| Compound | Symmetry | Case | Theory | Remark | Result |
|---|---|---|---|---|---|
| rhombohedral LiSbSe2 | No. 166 | - | PET-OMat-S (machine-learned potential) | - | shear modulus (Hill average) 22.19 GPa; Young's modulus (Hill average) 55.94 GPa; elastic constant C11 77.99 GPa; elastic constant C12 26.81 GPa; elastic constant C13 21.71 GPa; elastic constant C33 58.51 GPa |
| ScCrO4 | I41/amd | started as I41/amd | PBEsol | doubtful: differences from other cells or methods may come from unequal k-meshes, smearings or other settings | largest spin moment on one atom 0.719 μB |